Simulation summary

Calculations on randomly distributed Cu vacancies in Cu3Al in Pmmn, orthorhombic (6.2 per 100 lattice sites, or 8% of the Cu sites) with PBEsol (remark: a cell changed shape, which a film might not allow) yield a density of 7.15 g/cm³ and a volume change from the perfect crystal with as many sites (uncertain by 0.5 points or more) of -1.6 %.
Calculations on a contact between two (001) faces of CoSi in the B20 structure with 7.8 oxygen atoms per square nanometer in between (listed from the bottom up, close-packed rows parallel) with RPBE (remark: the same calculation in r2SCAN missed its lab check; an idealized interface; the parted faces rebuild; a lower structure may exist) yield a work of separation (at the weakest cut) of 1.58 J/m².
With ωB97M-V/SMD//B3LYP-D4 with no outer waters, we obtain for aqueous [In(HO2)2(H2O)5]⁺ (capped octahedral, singlet, ligand bound by 2 O, protonated at O ×2; ligand, in any protonation state: peroxide) a HOMO energy of -9.646 eV, a LUMO energy (may be a diffuse state) of 0.167 eV, a continuum solvation energy of -384.3 kJ/mol and a dipole moment (about the center of mass) of 9.82 D.
With DD-RSH-CAM, we obtain for Li-site Ga in ferroelectric lithium metatantalate a distance from the Ga atom to its nearest neighbour, O (charge +2) of 1.94 Å, a displacement of the Ga atom from the lattice site (charge +2) of 0.14 Å, a distance from the Ga atom to its nearest neighbour, O (charge 0) of 2.25 Å and a displacement of the Ga atom from the lattice site (charge 0) of 0.41 Å.
Calculations on an O atom (in C4H13N2OZr; bonded to H and Zr; accepting an H bond from O) of the adsorbed product of the step O-Zr(NMe2)3* + H2O → O-Zr(NMe2)2(OH)* + HNMe2 (earlier: Zr(NMe2)4 binds at O-H and loses NMe2 as HNMe2) on (101)-oriented α-cristobalite SiO2 with a single-silanol surface concentration of 4.9 × 10¹⁴ cm⁻² (coverage 0.61 per nm²) with r2SCAN ΔSCF on r2SCAN+rVV10 geometries (remark: not checked against measurements; the product may have lower forms) yield a core-level O 1s binding-energy shift (relative to O bonded to 2 H in gaseous H2O) of -2.53 eV, an initial-state part of the O 1s shift (relative to O bonded to 2 H in gaseous H2O) of 0.20 eV and a final-state (screening) part of the O 1s shift (relative to O bonded to 2 H in gaseous H2O) of -2.73 eV.
With HSE06, we obtain for a Si atom (bonded to 3 Si at 2.33 to 2.40 Å; 0.0 Å from the defect's centre; 1.1 Å into the Si from the interface) at a Si dangling bond (backed by three Si, a model of the Pb1 centre) (charge 0; spin moment 1 μB; 1.1 Å into the Si from the interface) in a stack of SiO2 on Si(001) (model 2) (remark: one small model of the interface) an intrinsic-atomic-orbital (IAO) charge of Si (ground state) of -0.10 e.
With optB88-vdW//rev-vdW-DF2, we obtain for the reaction Mo(acac)2* + H* → Mo(acac)* + Hacac* on Mo(110) (Hacac: acetylacetone (enol), acac: acetylacetonate) (remark: the same calculation in rev-vdW-DF2 missed its lab check; a lower path, on which other bonds change too, may exist; only an estimate, as no saddle converged) an activation barrier from the separately adsorbed reactants of 2.96 eV.
Calculations on the reaction [C2F3O2]* + Hf(NMe2)4 → NMe2* + [C2F3O2]Hf(NMe2)3 (Hf(NMe2)4 = tetrakis(dimethylamido)hafnium) at a full inhibitor layer of CF3COOH (bound by CF3COOH + NH2* → C2O2F3* + NH3; 3.4 per nm²), less one molecule per cell, on amorphous Si3N4 with 4.3 NH2 and 4.3 NH per nm² (1.16 nm² cell, gas at 10 Pa) with transition-state theory on optB88-vdW//r2SCAN+rVV10 (remark: not checked against measurements; an unconfirmed saddle; its edge-sharing tetrahedra may be unusually reactive; one patch of a glass that a learned potential made; the slab has a lower form; with estimated vibrations) yield a log10 of the rate constant of the reaction from the adsorbed state in s⁻¹ (250 °C) of -11.2.
With PBEsol, we obtain for Au2InGa2 in P63/mmc, hexagonal (r2SCAN structure) a mean Fermi velocity of 10.3 ×10⁵ m/s.
With r²SCAN, we obtain for an O atom (bonded to 2 Ga and 1 Zn; 2.86 Å from the defect) at an O vacancy holding two H (charge +2; as one H on metal and a hydroxyl; the missing O was bonded to 2 Ga and 1 Zn; nearest metals Ga at 1.9 Å, Ga at 2.0 Å, Zn at 2.9 Å, Ga at 3.3 Å and Ga at 3.3 Å) in In-Ga-Zn oxide (amorphous, 1:3:2 metal atomic ratio) (remark: such values missed their lab check; a learned potential made the glass) a quadrupole coupling C_Q of ¹⁷O of 5.28 MHz and a field-gradient asymmetry η of 0.69.
With HSE06 on r2SCAN+rVV10 geometries, we obtain for ZrO2 (Pca2₁) doped with Ti at 6.25% of the cation sublattice ((111) film at +2% biaxial strain, one quasi-random Zr30Ti2O64 cell, lowest unconstrained path found for polarization reversal in 32 formula units) a calculated band gap (at the transition state) of 4.9 eV.
Calculations on the gas-phase reaction Mo(NEt2)5 → MoH(NEt2)4 + EtN=CHMe with transition-state theory on r2SCAN-D4//PBE0-D3(BJ) (remark: not checked against measurements) yield a log10 of the high-pressure rate constant in s⁻¹ (200 °C) of -3.7, a log10 of the high-pressure rate constant in s⁻¹ (300 °C) of -0.7 and a log10 of the high-pressure rate constant in s⁻¹ (400 °C) of 1.4.